compound	symmetry	theory	result
MgHfO3	R-3	SevenNet-l3i5 (machine-learned potential)	elastic stiffness constant C44 62.11 GPa; Voigt-Reuss-Hill Poisson ratio ν_VRH 0.293; aggregate compressional wave velocity V_P 5.747 km/s; speed of sound (shear waves, polycrystal) 3.108 km/s; Debye characteristic temperature from elastic data 454.6 K
RbNaMg2Bi2	P4mm	DFT-PBEsol	elastic stiffness constant C44 6.49 GPa; Voigt-Reuss-Hill Poisson ratio ν_VRH 0.257; aggregate compressional wave velocity V_P 2.497 km/s; speed of sound (shear waves, polycrystal) 1.428 km/s; Debye characteristic temperature from elastic data 147.4 K
CIn₂S	P4̄m2	DFT (LDA)	elastic stiffness constant C44 42.58 GPa; Voigt-Reuss-Hill Poisson ratio ν_VRH 0.315; aggregate compressional wave velocity V_P 4.985 km/s; speed of sound (shear waves, polycrystal) 2.593 km/s; Debye characteristic temperature from elastic data 317.4 K
Br₂Cl₄OsRb₂	I4/mmm	SevenNet-l3i5 (machine-learned potential)	elastic stiffness constant C44 4.99 GPa; Voigt-Reuss-Hill Poisson ratio ν_VRH 0.324; aggregate compressional wave velocity V_P 1.969 km/s; speed of sound (shear waves, polycrystal) 1.006 km/s; Debye characteristic temperature from elastic data 106.0 K
ordered Mg₀.₂Hg₀.₆Zn₀.₂Te	R3m	MACE-MPA-0+D3(BJ) (machine-learned potential)	elastic stiffness constant C44 11.67 GPa; Voigt-Reuss-Hill Poisson ratio ν_VRH 0.350; aggregate compressional wave velocity V_P 3.006 km/s; speed of sound (shear waves, polycrystal) 1.442 km/s; Debye characteristic temperature from elastic data 149.8 K
FeCoPt2	I4/mmm	EAM (force field)	elastic stiffness constant C44 93.55 GPa; Voigt-Reuss-Hill Poisson ratio ν_VRH 0.376; aggregate compressional wave velocity V_P 4.321 km/s; speed of sound (shear waves, polycrystal) 1.924 km/s; Debye characteristic temperature from elastic data 276.0 K
chalcopyrite AgAlSe2	I-42d	DFT-PBEsol	elastic stiffness constant C44 23.03 GPa; Voigt-Reuss-Hill Poisson ratio ν_VRH 0.366; aggregate compressional wave velocity V_P 4.137 km/s; speed of sound (shear waves, polycrystal) 1.902 km/s; Debye characteristic temperature from elastic data 220.9 K
GaPtSi	P4/nmm	MACE-MPA-0 (machine-learned potential)	elastic stiffness constant C44 25.67 GPa; Voigt-Reuss-Hill Poisson ratio ν_VRH 0.410; aggregate compressional wave velocity V_P 3.836 km/s; speed of sound (shear waves, polycrystal) 1.500 km/s; Debye characteristic temperature from elastic data 196.9 K
Ga₃In₂N₆Sc	P3m1	MACE-MPA-0 (machine-learned potential)	elastic stiffness constant C44 39.88 GPa; Voigt-Reuss-Hill Poisson ratio ν_VRH 0.303
Br₅Cs₂MoO	I4mm	PET-OMat-S+D3(BJ) (machine-learned potential)	elastic stiffness constant C44 7.10 GPa; Voigt-Reuss-Hill Poisson ratio ν_VRH 0.275; aggregate compressional wave velocity V_P 2.047 km/s; speed of sound (shear waves, polycrystal) 1.141 km/s; Debye characteristic temperature from elastic data 116.6 K
Y₅Zn	P4/mmm	PET-OMAD-S (machine-learned potential)	elastic stiffness constant C44 34.85 GPa; Voigt-Reuss-Hill Poisson ratio ν_VRH 0.244; aggregate compressional wave velocity V_P 3.863 km/s; speed of sound (shear waves, polycrystal) 2.247 km/s; Debye characteristic temperature from elastic data 244.6 K
Cu₇Ni₂	P3̄1m	PET-OMat-S (machine-learned potential)	elastic stiffness constant C44 51.56 GPa; Voigt-Reuss-Hill Poisson ratio ν_VRH 0.328; aggregate compressional wave velocity V_P 5.145 km/s; speed of sound (shear waves, polycrystal) 2.601 km/s; Debye characteristic temperature from elastic data 384.6 K
CdGaSbSe	R3m	DFT-PBEsol	elastic stiffness constant C44 19.48 GPa; Voigt-Reuss-Hill Poisson ratio ν_VRH 0.302; aggregate compressional wave velocity V_P 3.835 km/s; speed of sound (shear waves, polycrystal) 2.044 km/s; Debye characteristic temperature from elastic data 223.0 K
LaNi₂ScSi₂	P3̄m1	PET-OMat-S (machine-learned potential)	elastic stiffness constant C44 47.49 GPa; Voigt-Reuss-Hill Poisson ratio ν_VRH 0.276; aggregate compressional wave velocity V_P 5.668 km/s; speed of sound (shear waves, polycrystal) 3.151 km/s; Debye characteristic temperature from elastic data 401.4 K
ordered HgSe₀.₂Te₀.₈	I4̄	Stillinger-Weber (force field)	elastic stiffness constant C44 18.39 GPa; maximum phonon frequency at Γ (simulation cell) 199.6 1/cm; Voigt-Reuss-Hill Poisson ratio ν_VRH 0.346; aggregate compressional wave velocity V_P 2.809 km/s; speed of sound (shear waves, polycrystal) 1.363 km/s; Debye characteristic temperature from elastic data 142.9 K
Ti6GaC	R-3	PET-OMat-S (machine-learned potential)	elastic stiffness constant C44 48.49 GPa; Voigt-Reuss-Hill Poisson ratio ν_VRH 0.320; aggregate compressional wave velocity V_P 6.123 km/s; speed of sound (shear waves, polycrystal) 3.150 km/s; Debye characteristic temperature from elastic data 419.6 K
BiCa₂NZn	P4/mmm	PET-OMAD-S (machine-learned potential)	elastic stiffness constant C44 62.09 GPa; Voigt-Reuss-Hill Poisson ratio ν_VRH 0.189; aggregate compressional wave velocity V_P 4.689 km/s; speed of sound (shear waves, polycrystal) 2.904 km/s; Debye characteristic temperature from elastic data 351.7 K
As₂MgNi₄	P4₂/mnm	SevenNet-l3i5 (machine-learned potential)	elastic stiffness constant C44 40.62 GPa; Voigt-Reuss-Hill Poisson ratio ν_VRH 0.397; aggregate compressional wave velocity V_P 4.854 km/s; speed of sound (shear waves, polycrystal) 2.006 km/s; Debye characteristic temperature from elastic data 283.4 K
GaRh₃	Pm3̄m	DFT (LDA)	elastic stiffness constant C44 120.6 GPa; Voigt-Reuss-Hill Poisson ratio ν_VRH 0.387
Br₆Li₂Pd	P3̄1m	SevenNet-l3i5+D3(BJ) (machine-learned potential)	elastic stiffness constant C44 3.48 GPa; Voigt-Reuss-Hill Poisson ratio ν_VRH 0.341
Cu₂HfSc₃	P4mm	SevenNet-l3i5 (machine-learned potential)	elastic stiffness constant C44 30.87 GPa; Voigt-Reuss-Hill Poisson ratio ν_VRH 0.329; aggregate compressional wave velocity V_P 4.072 km/s; speed of sound (shear waves, polycrystal) 2.055 km/s; Debye characteristic temperature from elastic data 256.0 K
ordered K₂Mg₀.₅Cd₀.₅Sn	P6̄m2	PET-MAD-S 1.6 (machine-learned potential)	elastic stiffness constant C44 11.33 GPa; Voigt-Reuss-Hill Poisson ratio ν_VRH 0.173; aggregate compressional wave velocity V_P 3.162 km/s; speed of sound (shear waves, polycrystal) 1.988 km/s; Debye characteristic temperature from elastic data 197.3 K
TaNi4P2	P42/mnm	MACE-MPA-0 (machine-learned potential)	elastic stiffness constant C44 89.32 GPa; Voigt-Reuss-Hill Poisson ratio ν_VRH 0.325; aggregate compressional wave velocity V_P 5.603 km/s; speed of sound (shear waves, polycrystal) 2.852 km/s; Debye characteristic temperature from elastic data 416.9 K
PdPt₂Zn₃Zr₃	P6̄2m	MACE-MPA-0 (machine-learned potential)	elastic stiffness constant C44 51.74 GPa; Voigt-Reuss-Hill Poisson ratio ν_VRH 0.364; aggregate compressional wave velocity V_P 4.193 km/s; speed of sound (shear waves, polycrystal) 1.937 km/s; Debye characteristic temperature from elastic data 248.7 K
Pd₄RhTi₅	P4/mmm	PET-OMat-S (machine-learned potential)	elastic stiffness constant C44 66.34 GPa; Voigt-Reuss-Hill Poisson ratio ν_VRH 0.354; aggregate compressional wave velocity V_P 5.128 km/s; speed of sound (shear waves, polycrystal) 2.438 km/s; Debye characteristic temperature from elastic data 327.2 K
ordered Hf₀.₂₅Zr₀.₇₅S₂	R3̄m	SevenNet-l3i5+D3(BJ) (machine-learned potential)	elastic stiffness constant C44 9.55 GPa; maximum phonon frequency at Γ (simulation cell) 341.9 1/cm; ΔH_mix relative to HfS₂ (R3̄m) and ZrS₂ (R3̄m) 0.836 meV atom⁻¹; Voigt-Reuss-Hill Poisson ratio ν_VRH 0.278
Au₂NiSb₆	P3̄1m	PET-OMat-S (machine-learned potential)	elastic stiffness constant C44 38.83 GPa; Voigt-Reuss-Hill Poisson ratio ν_VRH 0.331; aggregate compressional wave velocity V_P 3.557 km/s; speed of sound (shear waves, polycrystal) 1.788 km/s; Debye characteristic temperature from elastic data 203.6 K
LaHfRh2	P4/mmm	PET-MAD-S 1.6 (machine-learned potential)	elastic stiffness constant C44 15.46 GPa; Voigt-Reuss-Hill Poisson ratio ν_VRH 0.405; aggregate compressional wave velocity V_P 3.849 km/s; speed of sound (shear waves, polycrystal) 1.539 km/s; Debye characteristic temperature from elastic data 192.5 K
Ba5Ga2Al3Sn	P-6m2	PET-MAD-S 1.6 (machine-learned potential)	elastic stiffness constant C44 22.13 GPa; Voigt-Reuss-Hill Poisson ratio ν_VRH 0.224
AgCuIn₂S₄	I4̄2m	DFT-PBEsol	elastic stiffness constant C44 29.61 GPa; Voigt-Reuss-Hill Poisson ratio ν_VRH 0.363; aggregate compressional wave velocity V_P 4.461 km/s; speed of sound (shear waves, polycrystal) 2.070 km/s; Debye characteristic temperature from elastic data 247.0 K
Ir₃Zn₂	R3̄m	PET-OMAD-S (machine-learned potential)	elastic stiffness constant C44 79.35 GPa; Voigt-Reuss-Hill Poisson ratio ν_VRH 0.308; aggregate compressional wave velocity V_P 4.807 km/s; speed of sound (shear waves, polycrystal) 2.533 km/s; Debye characteristic temperature from elastic data 352.0 K
Au₃Cu₂In₃Pd	P6̄2m	PET-MAD-S 1.6 (machine-learned potential)	elastic stiffness constant C44 14.52 GPa; Voigt-Reuss-Hill Poisson ratio ν_VRH 0.407; aggregate compressional wave velocity V_P 3.089 km/s; speed of sound (shear waves, polycrystal) 1.225 km/s; Debye characteristic temperature from elastic data 159.7 K